First-principles data

Task: estimate the DFT-r2SCAN result for VRuIr2 (Ama2).
Answer: enthalpy of formation -0.44 eV/atom